At the r2SCAN meta-GGA level, FeRhGa2 (I4/mmm, #139) shows a ΔH_f of -0.4 eV per atom.

According to r2SCAN meta-GGA, Ra2CaMoO6 (Fm-3m) has a ΔH_f of -2.9 eV per atom.

At the r2SCAN+rVV10 level, LaCrNbO7 (P2_1/c, #14) (no spin) shows a mean atomic volume of 15 A^3/atom.

According to DFT (PBEsol), Lu2Co15Ru2 (R-3m, #166) has a shear elastic modulus of 88 GPa and a Young's modulus of 229 GPa.

According to the RPA on formation and cohesion (on r2SCAN's orbitals), Cd3ZnSe4 (P-43m) has a RPA cohesive energy of 2.47 eV per atom and a formation energy E_f at the RPA level of -0.77 eV per atom.

According to r2SCAN meta-GGA, SrNbO2 (R-3, #148) has a calculated E_gap of 0.0 eV.

At the r2SCAN meta-GGA level, Cr2Ge3O9 (C2/c) shows an altermagnetic (AM) stabilisation energy ΔE = min(E_non-AM) − min(E_AM) of -2.0 meV per magnetic atom.

According to HSE06 hybrid DFT, CuBO3 (R-3c, #167) has a calculated smallest direct gap of 2.42 eV.

At the r2SCAN+rVV10 level, LiPb3MnTa4S9 (R3m, #160) shows a calculated E_gap of 0.0 eV.

At the r2SCAN meta-GGA level, KTmAgO2 (P2_1/m, #11) shows a ρ_calc of 7.25 g/cm3, a decomposition energy ΔE_d (compound minus competing phases) of 45 meV per atom and a DOS at the Fermi level of 0.05 per eV per atom.

According to r2SCAN meta-GGA, Y2Rh3Pt3B4 (P6/mmm, #191) has a mean atomic volume of 14 A^3/atom.

At the HSE06 hybrid DFT level, Be2O(NO3)2 (Pa-3, #205) shows a calculated smallest direct gap of 3.26 eV, a ρ_calc of 2.38 g/cm3 and a decomposition energy ΔE_d (compound minus competing phases) of 188 meV per atom.